Simulation summary

[r²SCAN] monoclinic Am6Mg7H26 (C2/m): magnetic moment per atom = 1.08 μB per atom
[r2SCAN+U] monoclinic Sr2NiRhO5 (Cc): magnetic moment per atom = 0.00 μB per atom
[r2SCAN+rVV10] triclinic C12H14Cl4N2O2U (P-1): magnetic moment per atom = 0.00 μB per atom
[r²SCAN] tetragonal CaCoPdGe2 (I-4m2): magnetic moment per atom = 0.00 μB per atom
[r²SCAN] tetragonal TiCo2Au (P4/mmm): magnetic moment per atom = 0.26 μB per atom
[r²SCAN] monoclinic Sr5Zn2Ga5 (C2/m): magnetic moment per atom = 0.11 μB per atom
[r²SCAN] hexagonal Ti5Ga3O (P6_3/mcm): magnetic moment per atom = 0.00 μB per atom
[r²SCAN] orthorhombic Sc6NiIr5 (Cmmm): magnetic moment per atom = 0.00 μB per atom
[r2SCAN+rVV10] rhombohedral Ba8NSe3S3 (R-3m): magnetic moment per atom = 0.07 μB per atom
[r2SCAN+U] Sr2Cu2CoO7 (P1): magnetic moment per atom = 0.27 μB per atom
[r²SCAN] monoclinic Na3Mn2HfS6 (C2/m): magnetic moment per atom = 0.00 μB per atom
[r2SCAN+U] triclinic CaTi4O8 (P-1): magnetic moment per atom = 0.00 μB per atom
[r2SCAN+rVV10] monoclinic K3CeNp2Se6 (C2/m): magnetic moment per atom = 0.75 μB per atom
[r²SCAN] Y5Co2Si (I4/mcm): magnetic moment per atom = 0.00 μB per atom
[r²SCAN] monoclinic K3Pu2TiS6 (C2/m): magnetic moment per atom = 0.92 μB per atom
[r²SCAN] tetragonal Ca5Pd2Sn (I4/mcm): magnetic moment per atom = 0.05 μB per atom